Calculated properties

PET-MAD-S 1.6 (machine-learned potential) gives Ag5 Cu1 Sn2 [Pmm2, no. 25] a bulk modulus B of 83 GPa.